Computed values

compound & theory & enthalpy change of the reaction at 298 K [eV] \\
\hline
reaction WOCl4(g) + 2 Zn(C2H5)2(g) → W(s) + 2 ZnCl2(g) + 3/2 C2H4(g) + 2 C2H6(g) + CO(g) + H2(g) & CCSD(T) with measured sublimation enthalpies & -1.33 \\